According to rev-vdW-DF2, the reaction Mo((CH3)3CN)Cl* → MoCl* + (CH3)3CN* on Mo(110) (remark: the saddle is mainly another motion than the bond's breaking) has a r(Mo···C) of the scissile bond in the transition structure of 2.66 Å, an abs(ν_imag) at the TS, rigid slab of 34 cm-1, a net adsorbate charge at the transition state from Bader analysis of -1.28 e and a ZPE correction to the forward barrier of 0.00 eV.